Calculated properties

r2SCAN meta-GGA run on NbCoAs (Pnma) finished: calculated density = 9.01 g/cc, signed distance to the hull of all other phases (positive above) = 32 meV atom⁻¹, cohesive energy per atom = 5.17 eV/atom, N(EF) = 0.40 per eV per atom
r2SCAN meta-GGA run on Sr3NiO4 (Pmmm) finished: calculated density = 5.38 g/cc, signed distance to the hull of all other phases (positive above) = 1 meV atom⁻¹, cohesive energy per atom = 5.22 eV/atom